* Ba8Ag2AsP (C2/m): PET-MAD-S 1.6 (machine-learned potential) S-wave velocity of the polycrystalline material 1.501 km/s, Debye temperature derived from elastic moduli 134.5 K
* Zn3CdHg2S6 (P1, No. 1): PET-OMat-S (machine-learned potential) S-wave velocity of the polycrystalline material 2.057 km/s, Debye temperature derived from elastic moduli 240.7 K
* Ga4Si2TeSe (I-4, No. 82): PET-OMAD-S (machine-learned potential) S-wave velocity of the polycrystalline material 2.508 km/s, Debye temperature derived from elastic moduli 288.0 K
* Nb8Zn2C4AsP (Imm2, No. 44): MACE-MPA-0 (machine-learned potential) S-wave velocity of the polycrystalline material 3.505 km/s, Debye temperature derived from elastic moduli 476.4 K